{"compound": "Ta4WMo5", "space_group": "P4/mmm", "method": "r²SCAN", "spectral extent of optical hyperbolicity [eV]": 0.00, "average interband dielectric loss factor ε″ over the 800–2500 nm band": 31}
{"compound": "AuCuLa₂", "space_group": "Pmc2₁", "method": "r²SCAN", "spectral extent of optical hyperbolicity [eV]": 0.00, "average interband dielectric loss factor ε″ over the 800–2500 nm band": 48}
{"compound": "AgIn₃La₃Rh₂", "space_group": "P6̄2m", "method": "r²SCAN", "spectral extent of optical hyperbolicity [eV]": 0.00, "average interband dielectric loss factor ε″ over the 800–2500 nm band": 32}
{"compound": "YZr₈", "space_group": "I4/mmm", "method": "r²SCAN", "spectral extent of optical hyperbolicity [eV]": 0.00, "average interband dielectric loss factor ε″ over the 800–2500 nm band": 35}
{"compound": "BaLa4Ag5", "space_group": "P4/mmm", "method": "r²SCAN", "spectral extent of optical hyperbolicity [eV]": 0.00, "average interband dielectric loss factor ε″ over the 800–2500 nm band": 23}
{"compound": "BiC₂O₆Sr", "space_group": "C2/c", "method": "r²SCAN", "spectral extent of optical hyperbolicity [eV]": 2.28, "average interband dielectric loss factor ε″ over the 800–2500 nm band": 0.05}
{"compound": "Zr5Ni", "space_group": "Cm", "method": "r²SCAN", "spectral extent of optical hyperbolicity [eV]": 0.00, "average interband dielectric loss factor ε″ over the 800–2500 nm band": 55}
{"compound": "Ag₆Mg₅Zr", "space_group": "Immm", "method": "r²SCAN", "spectral extent of optical hyperbolicity [eV]": 0.00, "average interband dielectric loss factor ε″ over the 800–2500 nm band": 59}
{"compound": "PdRhSn₄", "space_group": "P4/mmm", "method": "r²SCAN", "spectral extent of optical hyperbolicity [eV]": 0.00, "average interband dielectric loss factor ε″ over the 800–2500 nm band": 17}
{"compound": "Ga₂LaNi₅", "space_group": "Immm", "method": "r²SCAN", "spectral extent of optical hyperbolicity [eV]": 0.00, "average interband dielectric loss factor ε″ over the 800–2500 nm band": 43}
{"compound": "La₃Sb₂Se", "space_group": "P3̄m1", "method": "r²SCAN+rVV10", "spectral extent of optical hyperbolicity [eV]": 0.00, "average interband dielectric loss factor ε″ over the 800–2500 nm band": 2.2}
{"compound": "LaMg₄Zn₂", "space_group": "P4₂/mnm", "method": "r²SCAN", "spectral extent of optical hyperbolicity [eV]": 0.00, "average interband dielectric loss factor ε″ over the 800–2500 nm band": 56}
{"compound": "La₆Ru₂Sn", "space_group": "C2/m", "method": "r²SCAN", "spectral extent of optical hyperbolicity [eV]": 0.00, "average interband dielectric loss factor ε″ over the 800–2500 nm band": 40}
{"compound": "Ti2Fe3Sn", "space_group": "P63/mmc", "method": "r²SCAN", "spectral extent of optical hyperbolicity [eV]": 0.00, "average interband dielectric loss factor ε″ over the 800–2500 nm band": 49}
{"compound": "Ba2YB18", "space_group": "P4/mmm", "method": "r²SCAN", "spectral extent of optical hyperbolicity [eV]": 0.26, "average interband dielectric loss factor ε″ over the 800–2500 nm band": 5.9}
{"compound": "AlRhZr₂", "space_group": "Amm2", "method": "r²SCAN", "spectral extent of optical hyperbolicity [eV]": 0.00, "average interband dielectric loss factor ε″ over the 800–2500 nm band": 50}
{"compound": "AgLa₂Pt₂", "space_group": "P4/mbm", "method": "r²SCAN", "spectral extent of optical hyperbolicity [eV]": 0.00, "average interband dielectric loss factor ε″ over the 800–2500 nm band": 33}
{"compound": "AsNb₅Si₂", "space_group": "I4/mcm", "method": "r²SCAN", "spectral extent of optical hyperbolicity [eV]": 0.00, "average interband dielectric loss factor ε″ over the 800–2500 nm band": 41}
{"compound": "La₄Ni₃Rh", "space_group": "Pmm2", "method": "r²SCAN", "spectral extent of optical hyperbolicity [eV]": 0.00, "average interband dielectric loss factor ε″ over the 800–2500 nm band": 28}
{"compound": "Y2MgZn4Al3", "space_group": "P-4m2", "method": "r²SCAN", "spectral extent of optical hyperbolicity [eV]": 0.00, "average interband dielectric loss factor ε″ over the 800–2500 nm band": 24}
{"compound": "Cu₃Ga₂Ni₄", "space_group": "P3̄m1", "method": "r²SCAN", "spectral extent of optical hyperbolicity [eV]": 0.00, "average interband dielectric loss factor ε″ over the 800–2500 nm band": 43}
{"compound": "In₃Sn₂Sr₂", "space_group": "C2/m", "method": "r²SCAN", "spectral extent of optical hyperbolicity [eV]": 0.00, "average interband dielectric loss factor ε″ over the 800–2500 nm band": 43}
{"compound": "Al₄CoNi₃", "space_group": "P4/mmm", "method": "r²SCAN", "spectral extent of optical hyperbolicity [eV]": 0.00, "average interband dielectric loss factor ε″ over the 800–2500 nm band": 21}
{"compound": "C₂OZr₆", "space_group": "Pnnm", "method": "r²SCAN", "spectral extent of optical hyperbolicity [eV]": 0.00, "average interband dielectric loss factor ε″ over the 800–2500 nm band": 35}
{"compound": "Al₅Au₇Y", "space_group": "Imm2", "method": "r²SCAN", "spectral extent of optical hyperbolicity [eV]": 0.00, "average interband dielectric loss factor ε″ over the 800–2500 nm band": 62}
{"compound": "B₄VZr", "space_group": "P6/mmm", "method": "r²SCAN", "spectral extent of optical hyperbolicity [eV]": 0.00, "average interband dielectric loss factor ε″ over the 800–2500 nm band": 30}
{"compound": "Ga₃PtY₄", "space_group": "Pmm2", "method": "r²SCAN", "spectral extent of optical hyperbolicity [eV]": 0.00, "average interband dielectric loss factor ε″ over the 800–2500 nm band": 34}
{"compound": "BGe₆Nb₁₀", "space_group": "P3̄1m", "method": "r²SCAN", "spectral extent of optical hyperbolicity [eV]": 0.00, "average interband dielectric loss factor ε″ over the 800–2500 nm band": 43}
{"compound": "CuRh₂Ti₃", "space_group": "Cmmm", "method": "r²SCAN", "spectral extent of optical hyperbolicity [eV]": 0.00, "average interband dielectric loss factor ε″ over the 800–2500 nm band": 48}
{"compound": "CaGe₂IrPt", "space_group": "P4/nmm", "method": "r²SCAN", "spectral extent of optical hyperbolicity [eV]": 0.00, "average interband dielectric loss factor ε″ over the 800–2500 nm band": 32}
{"compound": "Nb₅Zn", "space_group": "Cmmm", "method": "r²SCAN", "spectral extent of optical hyperbolicity [eV]": 0.00, "average interband dielectric loss factor ε″ over the 800–2500 nm band": 55}
{"compound": "AlGe₃Ir₄Sr₂", "space_group": "P4̄m2", "method": "r²SCAN", "spectral extent of optical hyperbolicity [eV]": 0.00, "average interband dielectric loss factor ε″ over the 800–2500 nm band": 36}